Simulation summary

Ta₃CN (space group P3m1) by DFT-r2SCAN => ρ_calc 15.03 g/cm^3, crystal binding energy relative to isolated atoms 8.09 eV atom⁻¹, total DOS at the Fermi energy 0.138 per eV per atom
CsCuCl3 (space group R-3) by r²SCAN+rVV10 => ρ_calc 2.58 g/cm^3, formation energy with respect to competing phases 105 meV/atom, crystal binding energy relative to isolated atoms 3.14 eV atom⁻¹
Zr₃Be₄Te (space group P-6m2) by DFT-r2SCAN => ρ_calc 5.57 g/cm^3, crystal binding energy relative to isolated atoms 4.75 eV atom⁻¹, total DOS at the Fermi energy 0.344 per eV per atom
LiEu₂MgH₆ (space group P4/mmm) by DFT-r2SCAN => ρ_calc 5.05 g/cm^3, formation energy with respect to competing phases 91 meV/atom, crystal binding energy relative to isolated atoms 2.63 eV atom⁻¹, total DOS at the Fermi energy 0.15 per eV per atom
U₃O₆F (space group C2/m) by DFT-r2SCAN => ρ_calc 11.26 g/cm^3, formation energy with respect to competing phases 17 meV/atom, crystal binding energy relative to isolated atoms 7.07 eV atom⁻¹
mercuric telluride (HgTe) (space group F-43m) by r²SCAN+rVV10 => ρ_calc 7.84 g/cm^3, crystal binding energy relative to isolated atoms 1.78 eV atom⁻¹, total DOS at the Fermi energy 0.005 per eV per atom [experiment: density 8.08 g/cm³ (zincblende), cohesive energy 71.7 kcal/mol]
LaLuAl₄ (space group F-43m) by DFT-r2SCAN => ρ_calc 5.60 g/cm^3, formation energy with respect to competing phases 54 meV/atom, crystal binding energy relative to isolated atoms 4.26 eV atom⁻¹, total DOS at the Fermi energy 0.85 per eV per atom
Fe₂O(PO₄) (space group I4₁md) by DFT-r2SCAN => ρ_calc 4.14 g/cm^3, formation energy with respect to competing phases -34 meV/atom, crystal binding energy relative to isolated atoms 5.37 eV atom⁻¹ [experiment: Fe2O(PO4) (α, Pnma): density 4.039 g/cm³ (single crystal)]
LaOs₃B₂ (space group P6/mmm), NM calculation by DFT-r2SCAN => ρ_calc 14.64 g/cm^3, crystal binding energy relative to isolated atoms 7.07 eV atom⁻¹, total DOS at the Fermi energy 0.56 per eV per atom
15R-Al₄SiO₂N₄ by DFT-r2SCAN => ρ_calc 3.53 g/cm^3, formation energy with respect to competing phases 139 meV/atom, crystal binding energy relative to isolated atoms 5.91 eV atom⁻¹ [experiment: Al4SiO2N4 (15R): density 3.39 g/cm³ (calculated from lattice parameters)]
Ba₂DyBiO₆ (space group Fm-3m) by DFT-r2SCAN => ρ_calc 7.73 g/cm^3, formation energy with respect to competing phases 7 meV/atom
CuVF₇ (space group P-1) by r²SCAN+U => ρ_calc 3.64 g/cm^3, formation energy with respect to competing phases 42 meV/atom
vanadium(III) oxyfluoride (VOF) (space group Cm) by r²SCAN+rVV10 => ρ_calc 4.41 g/cm^3, formation energy with respect to competing phases 10 meV/atom, crystal binding energy relative to isolated atoms 5.89 eV atom⁻¹, total DOS at the Fermi energy 0.24 per eV per atom [experiment: VOF (rutile, P42/mnm): density 4.46 g/cm³ (directly observed density)]
Gd₂Y₃P₄ (space group P-3m1) by r²SCAN+rVV10 => ρ_calc 5.33 g/cm^3, formation energy with respect to competing phases -1 meV/atom, crystal binding energy relative to isolated atoms 5.64 eV atom⁻¹, total DOS at the Fermi energy 0.15 per eV per atom
Sc2Hf5O13 (space group P1) by DFT-r2SCAN => ρ_calc 8.77 g/cm^3, formation energy with respect to competing phases 48 meV/atom, crystal binding energy relative to isolated atoms 7.61 eV atom⁻¹
NaCl-type neptunium monoantimonide by r²SCAN+rVV10 => ρ_calc 9.47 g/cm^3, formation energy with respect to competing phases -58 meV/atom, crystal binding energy relative to isolated atoms 4.74 eV atom⁻¹, total DOS at the Fermi energy 0.20 per eV per atom